With DFT-LDA, we obtain for Sr4Li3Sn (Pmm2) a density of states N(E) averaged over approximately E$_{F}$ ± 0.2 eV of 0.852 states/eV per atom. Calculations on MoPt2 (Immm) with optB88-vdW yield a density of states N(E) averaged over approximately E$_{F}$ ± 0.2 eV of 0.622 states/eV per atom and a mean Fermi velocity ⟨v$_{F}$⟩ of 5.294 10⁵ m/s.